When BaCaBiBr [#166] is calculated with DFT-PBEsol, the formation energy is -1.49 eV/atom.

We ran DFT-HSE06 on Lu<sub>2</sub>O<sub>2</sub>Te [#164] (-1% biaxial strain in the (10-10) plane) and found that its mean atomic volume is 17.7 Å3/atom.

When Ti<sub>2</sub>AgZn [#139] is calculated with DFT-r2SCAN, the average DOS within approximately ±0.2 eV of the Fermi level is 1.159 states/eV per atom, the average Fermi velocity is 3.679 10⁵ m/s, the orientationally averaged unscreened plasma frequency is 5.549 eV, the unscreened plasma energy in the basal plane is 6.054 eV, the ω<sub>p</sub> ∥ c is 4.367 eV and the orientation-averaged ρλ product is 6.903 10⁻¹⁶ Ω m².

We ran DFT-PBEsol on BaAs<sub>2</sub>B<sub>2</sub>O<sub>7</sub> [#155] and found that its CBM effective mass is 0.88 m0.

We ran DFT-PBEsol on ordered Mg<sub>0.5</sub>Hg<sub>0.5</sub>S [#26] and found that its mean atomic volume is 23.8 Å3/atom.

We ran mTASK on Ga4PAs2Sb [I-4] and found that its harmonic mean of the directional hole effective masses is 0.150 m0.

When Ag<sub>2</sub>PtPd [#123] is calculated with DFT-r2SCAN, the crystallographic density D<sub>x</sub> is 13.32 g/cm^3, the avg. NN distance r<sub>NN</sub> is 2.792 angstrom, the lattice parameter along the a axis is 2.792 angstrom, the lattice constant c is 8.266 angstrom and the Ag-site bond length averaged over the 12 nearest neighbours is 2.836 angstrom.

We ran r2SCAN+D4 on ordered Sr<sub>0.5</sub>Ca<sub>0.5</sub>O<sub>2</sub> [#13] and found that its mean atomic volume is 13.7 Å3/atom.